Calculated properties

Crystal  Symmetry  Case  Theory  Remark  Volume [Å³ per atom]
ZrMoS4  P-6m2  -2.4% biaxial strain parallel to (0001)  GFN1-xTB (tight binding)  doubtful: it relaxed to a cell whose proportions differ from the given one's by over 8%  19
Ru4RhCoAl6  P4mm  +2.25% biaxial strain in the (001) plane  PET-OMat-S (machine-learned potential)  -  14
ScGe2SbTe5  P3m1  -1% biaxial strain in the (0001) plane  rev-vdW-DF2  -  29
In5AlP6  P-4m2  -  PET-MAD-S 1.6 (machine-learned potential)  -  25
KTmCoF6  P321  -  PBE+U  -  17
NbWO4  I-4m2  -  r2SCAN meta-GGA  -  11
Pb2SnNbO6  P4/mmm  at a pressure of 15 GPa  DFT-LDA  -  12
TaGeSi  Fdd2  -  DFT (PBEsol)  -  15
SnMoS4  Cm  -  DFT-LDA  -  19
Al3PAsSb  Imm2  -  PBE+D3  -  25
ordered MgS0.5Te0.5  P3m1  at a pressure of 1.5 GPa  PET-OMat-S (machine-learned potential)  -  27
Sc2In2AlN5  R3m  -0.8% biaxial strain in the (0001) plane  PET-OMat-S+D3(BJ) (machine-learned potential)  -  11